crystal	system	method	remark	stable charge across the gap of Ge [e]
a Ge dangling bond (backed by two Ge and one O) with B in place of the Ge near the interface of HfO2 on Ge(001)	0.3 Å into the Ge from interface 2, the lower (001) face of Ge against HfO2	HISS	one site in one model; shallow levels aren't counted	0.00
interstitial O near the interface of Al2O3 on Ge(001)	1.5 Å into the Ge from interface 2, the lower (001) face of Ge against Al2O3, bonded to 2 Ge at charge 0, bonded to 1 Al + 2 Ge at charge -2	HSE06 hybrid DFT	one site in one model; shallow levels aren't counted	0.00
2 added H at a regular Ge-Ge bond near the GeO2/Ge(001) interface	1.1 Å from interface 1 on the Ge side	r2SCAN meta-GGA	one site in one model; shallow levels aren't counted	0.00